r2SCAN molecular dynamics predicts that one impact of a neutral 5 eV Cl atom on amorphous SiO2 with 1.4 free OH per nm² (incident along the normal, aimed at a point 0.1 Å from the highest Si atom, on a line that passes 1.28 Å from O at the top and 1.96 Å from H 0.1 Å above the top, slab at 0 K) (remark: the total energy wasn't well conserved; one trajectory, not a mean; a learned potential made the glass) has a maximum recoil energy of any O target atom of 1.57 eV, a maximum recoil energy of any Si target atom of 0.64 eV and a maximum recoil energy of any H target atom of 0.20 eV.